Calculated properties

When the second transition state in the aqueous cleavage of the Si-O bond of Si(OH)2-O in the ring Si(OH)2O(SiH2O) (a cluster model of strained SiO2) by H3PO4 with H3O⁺ (3 further explicit waters, etchant at 1 mol/L, its parts already together, associative path; at this point: Si-O breaks and H transfer) is calculated with B3LYP-D4/C-PCM, the Si-O distance (bond to the leaving group) is 1.924 Å and the magnitude of the imaginary frequency is 433 cm-1.
When thermal ALD of MoSi2 on Si-terminated tetragonal MoSi2(112) from Mo(N(CH3)2)4, then SiCl4, then H2 (doses: 10 Pa for 2 s then 100 Pa for 10 s then 100 Pa for 10 s, with 5 s purges) is calculated with a mean-field microkinetic model on r2SCAN+rVV10//rev-vdW-DF2 (worse than guessing on published processes) (remark: this model missed its lab check; growth from the precursor alone may be false; the model has no sink for the precursor's carbon, so any that stays limits growth; unlimited, CVD-like growth from an endless supply of gas, off the film's composition, with solid Mo2C favoured), the net Mo growth per cycle (300 °C) is 12 atoms/nm² and the net Si growth per cycle (300 °C) is 0.00 atoms/nm².
When the aqueous cleavage of the Si-N bond of Si(OSi(OH)3)(OH)2-NHSiH3 (a cluster model of nitride with silica on it) by OH⁻ with N(CH3)4⁺ (3 further explicit waters, etchant at 1 mol/L, its parts already together, associative path) is calculated with ωB97M-V/C-PCM//B3LYP-D4 (remark: this method missed its lab check; the change with temperature is unreliable; ωB97M-V's Si-N barriers are far below those from measured etch rates), the log10 of the Eyring rate per bond in s⁻¹ (80 °C, 1 mol/L of preassociated etchant) is 4.6.
We ran PBEsol ΔSCF on r2SCAN+rVV10 geometries on a surface O atom (bonded to 4 La; 0.8 Å below the adsorbate-free surface's top heavy atom) beside reacted HCOOH (split into CHO2 (on La) and H (on O)) on pristine (0001) facet of hexagonal-phase La2O3 (at a coverage of 0.83/nm²) (remark: its lab check passed, but had no case like this; other products may be lower; a little less sure, as it converged slowly) and found that its core-level O 1s binding energy (from the vacuum level of the adsorbate-free surface, calibrated to one measured line) is 533.32 eV.
When 1L Ga2SSe2 (α-In2Se3 prototype, bottom→top Se-Ga-S-Ga-Se) (in a form that is polar, but stacked as AbBaC, on its own relaxed lattice) is calculated with DFT (PBEsol) (remark: not checked against measurements), the energy relative to the polar form is 14.63 meV per 5-atom cell.
We ran r2SCAN on HSE06 geometries on Cd on Mg's site in MgO [Fm-3m] (charge +1, spin 1/2, about D2h symmetry, nucleus: O with 6 Mg at 2.07 to 2.12 Å, 2.94 Å from the atom with the most spin, mean of 4 alike) (remark: in a test radical the isotropic part was over 25% off the all-electron value) and found that its isotropic ¹⁷O hyperfine coupling a is -1.21 MHz and its axial ¹⁷O hyperfine coupling b (A∥ = a + 2b) is -1.83 MHz.
When Al3Ni2 [P-3m1, No. 164] (D513, (11-20) plane sheared toward [0001], other stresses relaxed) is calculated with DFT (r2SCAN) (remark: not checked against measurements; the indices depend on the axes' setting, which may be turned 180° about c from the usual one), the engineering shear strain at the peak stress is 19.2 %.
We ran LAK with a full core hole on r2SCAN geometries on the mean spectrum of 56 random O atoms in amorphous phase of In-Ga-Zn-O with 2:1:3 cation stoichiometry (no defects, spectrum broadened by 1 eV and calibrated in energy to the experimental ZnO peak) (remark: such values missed their lab check; a learned potential made the glass) and found that its onset of the O K-edge absorption (where the cross-section reaches 0.25 Mb) is 531.90 eV, its centroid of the O K-edge absorption (over 528 to 548 eV) is 538.43 eV and its peak energy of the O K-edge absorption (the only peak) is 534.3 eV.
We ran DFT (r2SCAN) on a Ga atom (neighbours O at 1.87, 1.90, 2.00 and 2.12 Å; H at 1.57 Å; nearest metal Ga at 3.00 Å; 1.57 Å from the defect) at interstitial H (charge -1; as H on metal; nearest metals Ga at 1.6 Å, Ga at 2.3 Å, Ga at 2.4 Å, Ga at 2.8 Å and Ga at 3.0 Å) in a-In-Ga-O (cation ratio In:Ga = 1:5) (remark: not checked against measurements; a learned potential made the glass; usually not the lowest form at this charge; without the cell's charged background, about 0.2 eV higher per unit of positive charge; with the core hole its sign may differ) and found that its initial-state Ga 1s binding-energy shift (relative to its element's mean in the defect-free film) is -0.27 eV and its initial-state Ga 1s binding-energy shift (relative to the same atom without the defect) is -0.23 eV.
We ran LAK on r2SCAN geometries on an O atom (neighbours Zn at 1.93 Å (which has 3 O), Zn at 1.93 Å (4 O), Zn at 1.99 Å (4 O), Zn at 2.17 Å (4 O); 3.57 Å from the defect) at an O vacancy holding one H (charge 0; as H on metal; the missing O was bonded to 1 In and 2 Zn; nearest metals Zn at 1.6 Å, In at 2.1 Å, Zn at 2.3 Å, In at 2.9 Å and Zn at 3.4 Å) in a-In-Zn-O (cation ratio In:Zn = 1:1) (remark: not checked against measurements; a learned potential made the glass; this form is never the stable one in HSE06) and found that its isotropic ¹⁷O hyperfine coupling is -41.8 MHz, its principal ¹⁷O hyperfine value (smallest in size) is -28.1 MHz, its principal ¹⁷O hyperfine value (middle in size) is -28.5 MHz and its principal ¹⁷O hyperfine value (largest in size) is -68.8 MHz.
We ran ωB97X-D3(BJ) on the protolysis reaction TaI5(g) + CH3CH(CH3)OH(g) → Ta(CH3CH(CH3)O)I4(g) + HI(g) and found that its activation entropy at 298 K and 1 bar (from separated reactants, singlet path) is -180.0 J/(mol K) and its zero-point contribution to the activation enthalpy (from separated reactants, singlet path) is -13.2 kJ/mol.
We ran RPBE ΔSCF on r2SCAN+rVV10 geometries on a Cl atom (bonded to Pt of the surface) of reacted SiMe3Cl (split into C3H9Si (on O) and Cl (on Pt)) on Pt(111)-(2×2) with 0.25 ML of O in fcc sites (at a coverage of 0.94/nm²) (remark: not checked against measurements; other products may be lower) and found that its core-level Cl 2p3/2 binding-energy shift (relative to Cl bonded to Si in gaseous SiMe3Cl, after adding the adsorbate-free surface's work function) is -2.80 eV.
We ran PBEsol with a finer k-mesh on r2SCAN+rVV10 geometries on a shorted capacitor of polar (Pca21) ZrO2 (001) between SrO-ended SrVO3(001) electrodes (8 cation planes thick, cubic perovskite SrVO3 strained to fit the film, abrupt single-domain model, polarization counted from cubic fluorite) (remark: the same calculation in r2SCAN+rVV10 missed its lab check; the electrode is strained by up to 6.3%; sensitive to spin; includes any change in the interface's bonding) and found that its change in the electron barrier on polarization switching (pointing away from the electrode minus toward it) is -0.59 eV.
When one triplet O2 molecule in Nb2O5 glass (energetically preferred site in one glass model, centered 2.83 Å from the nearest atom of the unperturbed network, closest approach O–Nb at 2.82 Å, guest at rest) is calculated with r2SCAN+rVV10 (remark: a learned potential made the glass; the search can miss sites where the gas takes an electron or reacts), the harmonic wavenumber of the guest with the glass held still (highest mode) is 1630 cm-1, the harmonic wavenumber of the guest with the glass held still (2nd highest mode) is 160 cm-1, the harmonic wavenumber of the guest with the glass held still (3rd highest mode) is 110 cm-1, the harmonic wavenumber of the guest with the glass held still (4th highest mode) is 100 cm-1, the harmonic wavenumber of the guest with the glass held still (5th highest mode) is 80 cm-1 and the harmonic wavenumber of the guest with the glass held still (6th highest mode) is 50 cm-1.
When a missing gallium atom with 3 added H near the interface of amorphous Al2O3 on amorphous InGaZnO4 (a-InGaZnO4 side of interface 1, d = 2.2 Å) is calculated with DFT (r2SCAN) (remark: one site in one model; one charge is only metastable; the glass itself may hold the carrier; includes a wider rearrangement of the stack; an unsure charge correction; the same calculation in HSE06 missed its lab check), the transition level above valence band of amorphous InGaZnO4 (+4/+3) is -0.07 eV.
When an O atom (bonded to 1 In and 3 Zn at 1.92 to 2.28 Å) in a-In-Zn-O (cation ratio In:Zn = 1:5) (defect-free quenched configuration #3) is calculated with HSE06 on r2SCAN geometries (remark: such values missed their lab check; a learned potential made the glass), the quadrupole coupling C_Q of ¹⁷O is -2.25 MHz.
We ran HSE06 on r2SCAN geometries on an In atom (neighbours O at 2.14, 2.15, 2.20 and 2.22 Å; H at 2.42 Å; nearest metal Ga at 3.02 Å; 2.26 Å from the defect) with the most spin in its sphere at an O vacancy holding one H (charge 0; as H on metal; the missing O was bonded to 1 In and 3 Ga; nearest metals Ga at 1.4 Å, Ga at 2.2 Å, In at 2.3 Å, Ga at 2.7 Å and Ga at 3.3 Å) in amorphous In-Ga oxide (In:Ga = 1:2) (remark: a learned potential made the glass; it may ionize in a larger cell; this form is never the stable one in HSE06) and found that its net s spin on the atom (in its PAW sphere) is 0.202 electrons, its net p spin on the atom (in its PAW sphere) is 0.068 electrons and its net d spin on the atom (in its PAW sphere) is 0.009 electrons.
We ran r2SCAN+rVV10 on a C atom (in C2H5S; bonded to 2 H, C and S) of reacted EtSH (split into C2H5S (on Ti) and H (on Ti)) on adsorbate-free Ti(0001) (at a coverage of 0.84/nm²) (remark: other products may be lower) and found that its bond length C-H is 1.09 Å, its bond length C-C is 1.51 Å, its bond length C-S is 1.85 Å and its height above the adsorbate-free surface's top heavy atom is 3.4 Å.
We ran HSE06 ΔSCF on r2SCAN+rVV10 geometries on a surface Zn atom (bonded to 4 O; 2.6 Å below the adsorbate-free surface's top heavy atom) beside the adsorbed product of the step O-Si(OEt)3* + H2O → O-Si(OH)(OEt)2* + EtOH (earlier: Si(OEt)4 binds at O-H and loses OEt as EtOH) on am-InGaZnO4 with a surface OH concentration of 6.9 per nm² (at a coverage of 0.86/nm²) (remark: its lab check passed, but had no case like this; one small patch, and a learned potential made the glass; the surface is metastable, as it has a lower form; the product may have lower forms) and found that its core-level Zn 2p3/2 binding-energy shift (relative to the substrate's own line) is 0.09 eV.
When a Ga atom (bonded to 4 O; 3.23 Å from the defect) at interstitial H (charge -1; as H on metal; nearest metals Ga at 1.6 Å, Zn at 1.8 Å, Ga at 2.9 Å, Ga at 3.2 Å and In at 3.4 Å) in amorphous In-Ga-Zn oxide (In:Ga:Zn = 3:2:1) is calculated with DFT (r2SCAN) (remark: such values missed their lab check; a learned potential made the glass; usually not the lowest form at this charge), the quadrupole coupling C_Q of ⁷¹Ga is -21.3 MHz and the field-gradient asymmetry η is 0.09.
We ran r2SCAN+rVV10 on a slab model of the antipolar orthorhombic Pbca Hf0.5Zr0.5O2 (100) surface (free-standing, 2 cation layers) (indices in the a, b, c = 10.0, 5.2, 5.1 Å setting, Hf/Zr alternating plane by plane, adsorbate-free) (remark: not checked against measurements; it may have no barrier to the lower form; only metastable) and found that its surface energy (mean of both faces) is 2.06 J/m², its energy relative to the bulk monoclinic (P21/c) phase is 1724.7 meV per cation, its energy above the lowest structure found for this film is 340 meV per cation and its magnitude of the difference between its faces' vacuum levels is 0.00 eV.
When Ru-on-Ru(10-11) thermal ALD with the Ru(acac)2(CO)2 half-cycle followed by the O2 half-cycle (doses: 10 Pa for 2 s then 100 Pa for 10 s, with 5 s purges, acac: acetylacetonate) is calculated with a mean-field microkinetic model on RPBE//rev-vdW-DF2 (worse than guessing on published processes) (remark: this model missed its lab check; the precursor already loosens a ligand as it lands; the model has no sink for the precursor's carbon, so any that stays limits growth; saturation is unsure, as dense layers rebuild the surface; etching; that may be false, as this functional puts deposition too far uphill), the net Ru growth per cycle (300 °C) is -0.19 atoms/nm².
When the gas-phase formation of SiH2Br2 and HBr from SiHBr3 and H2 by protonolysis is calculated with transition-state theory with Eckart tunneling on CCSD(T)//ωB97X-D3(BJ) (remark: the same calculation in ωB97M-V missed its lab check on rates; its basis overbinds saddles with such heavy atoms, so the barrier is probably too low), the log10 of the rate constant in cm³ molecule⁻¹ s⁻¹ (100 °C, high-pressure limit) is -44.1, the log10 of the rate constant in cm³ molecule⁻¹ s⁻¹ (200 °C, high-pressure limit) is -37.2, the log10 of the rate constant in cm³ molecule⁻¹ s⁻¹ (300 °C, high-pressure limit) is -32.7 and the log10 of the rate constant in cm³ molecule⁻¹ s⁻¹ (400 °C, high-pressure limit) is -29.5.
We ran DFT (r2SCAN) on a silicon vacancy (V_Si) in the vicinity of the Si(001)-Si4O5N2 interface (5.1 Å into the Si from interface 1, at a site bonded to 4 Si) (remark: one site in one model; shallow levels aren't counted; a nearby site is lower; a lower state of another sort isn't counted) and found that its stable charge across the gap of Si is 0.00 e.